| formula | space group | system | functional | result | measured |
|---|---|---|---|---|---|
| BiCuSeO | P4/nmm | at 3 GPa | PBEsol | a-axis length 3.872 Å; c-axis length 8.732 Å; density 9.322 g cm⁻³; average distance from each atom to its closest neighbor 2.389 Å; shortest Se–neighbor distance in the first coordination shell 2.466 Å; largest Se–ligand distance in the first coordination shell 2.466 Å | BiCuSeO (P4/nmm) at ambient pressure: a = 3.921, c = 8.913 Å (298 K), density = 8.9 g/cm³ (298 K, theoretical density from unit cell) |
| RbF2 | I4/mmm | +1% uniaxial deformation along [100] | AM05 | minimum optical phonon frequency ω_min at the Γ point (imaginary modes negative) 75.37 1/cm | - |